Computed values

Within HSE06 on r²SCAN geometries, an O atom (bonded to 2 In and 1 Zn; 2.87 Å from the defect) at an O vacancy holding one H (charge -1; as H on metal; the missing O was bonded to 2 In and 2 Zn; nearest metals In at 1.7 Å, In at 2.1 Å, Zn at 2.3 Å, Zn at 2.3 Å and In at 3.2 Å) in amorphous In-Ga-Zn oxide (In:Ga:Zn = 4:2:3) (remark: such values missed their lab check; a learned potential made the glass; metals trap two of the electrons, and in HSE06 such forms are almost never as stable as charge +1) is found to have a quadrupole coupling C_Q of ¹⁷O of 5.77 MHz.
Within LAK on r²SCAN geometries, an O atom (bonded to 2 Ga and 1 Zn; 2.98 Å from the defect) at an O vacancy holding one H (charge +1; as H on metal; the missing O was bonded to 3 Ga; nearest metals Ga at 1.6 Å, Ga at 2.7 Å, Ga at 3.2 Å, Ga at 3.4 Å and Zn at 3.4 Å) in amorphous GaZnO_x (Ga/Zn = 2/1) (remark: such values missed their lab check; a learned potential made the glass) is found to have a quadrupole coupling C_Q of ¹⁷O of 4.98 MHz.
An O atom (bonded to 4 In; 2.85 Å from the defect) at interstitial H (charge -1; as a hydroxyl; nearest metals In at 2.6 Å, In at 2.7 Å, In at 2.7 Å, In at 2.7 Å and In at 2.9 Å) in amorphous In2O3 was studied in LAK on r²SCAN geometries (remark: such values missed their lab check; a learned potential made the glass; it may ionize in a larger cell; metals trap two of the electrons, and in HSE06 such forms are almost never as stable as charge +1), where its quadrupole coupling C_Q of ¹⁷O equals 1.26 MHz.
Within r2SCAN, an O atom (bonded to 3 In and 1 Zn; 3.03 Å from the defect) at an O vacancy holding two H (charge +2; as one H on metal and a hydroxyl; the missing O was bonded to 3 In; nearest metals In at 1.9 Å, In at 2.3 Å, In at 2.7 Å, Zn at 3.3 Å and Zn at 3.4 Å) in amorphous InZnO_x (In/Zn = 1/1) (remark: such values missed their lab check; a learned potential made the glass; includes a lasting rearrangement of the glass) is found to have a quadrupole coupling C_Q of ¹⁷O of 1.52 MHz and a field-gradient asymmetry η of 0.67.
Within LAK on r²SCAN geometries, an O atom (bonded to 2 In and 2 Ga; 2.79 Å from the defect) at interstitial H (charge +1; as a hydroxyl; nearest metals Ga at 2.4 Å, Ga at 2.7 Å, In at 2.8 Å, In at 2.8 Å and In at 2.8 Å) in amorphous InGaO_x (In/Ga = 1/1) (remark: such values missed their lab check; a learned potential made the glass) is found to have a quadrupole coupling C_Q of ¹⁷O of -3.10 MHz.
Within r2SCAN, an O atom (bonded to 2 In and 1 Ga; 2.88 Å from the defect) at interstitial H (charge -1; as H on metal; nearest metals Zn at 1.8 Å, In at 1.9 Å, Ga at 2.6 Å, Ga at 3.0 Å and In at 3.0 Å) in amorphous oxide with a metal composition of In:Ga:Zn = 3:2:1 (remark: such values missed their lab check; a learned potential made the glass; usually not the lowest form at this charge) is found to have a quadrupole coupling C_Q of ¹⁷O of 4.88 MHz and a field-gradient asymmetry η of 0.41.
An O atom (bonded to 1 In, 1 Ga and 2 Zn; 2.89 Å from the defect) at an O vacancy holding one H (charge +1; as H on metal; the missing O was bonded to 3 In and 1 Zn; nearest metals In at 2.0 Å, Zn at 2.3 Å, In at 2.4 Å, In at 2.5 Å and Zn at 2.8 Å) in amorphous In-Ga-Zn oxide (In:Ga:Zn = 2:1:3) was studied in r2SCAN (remark: such values missed their lab check; a learned potential made the glass), where its quadrupole coupling C_Q of ¹⁷O equals -2.35 MHz and its field-gradient asymmetry η equals 0.42.
An O atom (bonded to 1 In, 2 Ga and 1 Zn at 1.95 to 2.21 Å) in amorphous oxide with a metal composition of In:Ga:Zn = 2:3:1 (defect-free, quenched sample 8) was studied in r2SCAN (remark: such values missed their lab check; a learned potential made the glass), where its quadrupole coupling C_Q of ¹⁷O equals -2.90 MHz and its field-gradient asymmetry η equals 0.38.
An O atom (bonded to 1 In and 2 Ga; 3.02 Å from the defect) at interstitial H (charge -1; as H on metal; nearest metals Ga at 1.5 Å, Ga at 2.7 Å, Ga at 2.8 Å, Ga at 2.9 Å and Ga at 3.1 Å) in amorphous InGaO_x (In/Ga = 1/5) was studied in HSE06 on r²SCAN geometries (remark: such values missed their lab check; a learned potential made the glass; usually not the lowest form at this charge), where its quadrupole coupling C_Q of ¹⁷O equals 6.31 MHz.
An O atom (bonded to 2 In and 1 Zn; to 2 In and 2 Zn without the defect; 2.77 Å from the defect) at interstitial H (charge +1; as a hydroxyl; nearest metals Zn at 2.4 Å, Zn at 2.5 Å, Zn at 2.5 Å, In at 2.6 Å and In at 2.7 Å) in amorphous oxide with a metal composition of In:Ga:Zn = 5:1:3 was studied in HSE06 on r²SCAN geometries (remark: such values missed their lab check; a learned potential made the glass; the structure isn't a minimum in HSE06; includes a lasting rearrangement of the glass), where its quadrupole coupling C_Q of ¹⁷O equals 4.54 MHz.
An O atom (bonded to 2 In and 2 Zn; 3.89 Å from the defect) at an O vacancy holding two H (charge +2; as one H on metal and a hydroxyl; the missing O was bonded to 3 In and 1 Zn; nearest metals Zn at 1.7 Å, In at 2.0 Å, In at 2.6 Å, In at 3.0 Å and In at 3.6 Å) in amorphous InZnO_x (In/Zn = 1/3) was studied in r2SCAN (remark: such values missed their lab check; a learned potential made the glass), where its quadrupole coupling C_Q of ¹⁷O equals 1.84 MHz and its field-gradient asymmetry η equals 0.43.
An O atom (bonded to 2 Ga and 1 Zn; 3.81 Å from the defect) at an O vacancy holding one H (charge +1; as H on metal; the missing O was bonded to 2 In and 1 Zn; nearest metals In at 2.1 Å, Zn at 2.5 Å, Zn at 2.6 Å, In at 2.7 Å and Zn at 3.2 Å) in amorphous oxide with a metal composition of In:Ga:Zn = 2:1:2 was studied in r2SCAN (remark: such values missed their lab check; a learned potential made the glass; the sign means little, as η is near 1), where its quadrupole coupling C_Q of ¹⁷O equals 4.98 MHz and its field-gradient asymmetry η equals 0.92.
An O atom (bonded to 1 In and 2 Ga at 1.84 to 2.16 Å) in amorphous In-Ga-Zn oxide (In:Ga:Zn = 1:4:1) (defect-free, quenched sample 5) was studied in r2SCAN (remark: such values missed their lab check; a learned potential made the glass), where its quadrupole coupling C_Q of ¹⁷O equals 6.12 MHz and its field-gradient asymmetry η equals 0.03.
Within HSE06 on r²SCAN geometries, an O atom (bonded to 2 Ga and 1 Zn; 3.07 Å from the defect) at interstitial H (charge -1; as H on metal; nearest metals Zn at 1.6 Å, Ga at 1.7 Å, Ga at 3.5 Å, In at 3.5 Å and In at 3.6 Å) in amorphous oxide with a metal composition of In:Ga:Zn = 1:1:2 (remark: such values missed their lab check; a learned potential made the glass; usually not the lowest form at this charge) is found to have a quadrupole coupling C_Q of ¹⁷O of 5.72 MHz.
Within r2SCAN, an O atom (bonded to 1 In and 2 Ga at 1.84 to 2.18 Å) in amorphous oxide with a metal composition of In:Ga:Zn = 1:2:1 (defect-free, quenched sample 7) (remark: such values missed their lab check; a learned potential made the glass) is found to have a quadrupole coupling C_Q of ¹⁷O of 4.77 MHz and a field-gradient asymmetry η of 0.82.
An O atom (bonded to 1 In and 2 Ga at 1.84 to 2.13 Å) in amorphous oxide with a metal composition of In:Ga:Zn = 3:1:1 (defect-free, quenched sample 6) was studied in r2SCAN (remark: such values missed their lab check; a learned potential made the glass), where its quadrupole coupling C_Q of ¹⁷O equals 5.54 MHz and its field-gradient asymmetry η equals 0.25.